First-principles data

## Ba5SrO6 (C2/m)
derived from HSE06, and from the study of doping limits (r2SCAN, against HSE06's band edges) results
separation of the n-type and p-type Fermi-level pinning energies: 3.73 eV

## Cd3TeSe2 (Cc)
derived from HSE06, and from the study of doping limits (r2SCAN+rVV10, against HSE06's band edges) results
separation of the n-type and p-type Fermi-level pinning energies: 2.22 eV

## CuPS (Pnma)
derived from HSE06, and from the study of doping limits (r2SCAN, against HSE06's band edges) results
separation of the n-type and p-type Fermi-level pinning energies: 2.30 eV

## pyrite-type CdS2
derived from HSE06, and from the study of doping limits (r2SCAN, against HSE06's band edges) results
separation of the n-type and p-type Fermi-level pinning energies: 1.72 eV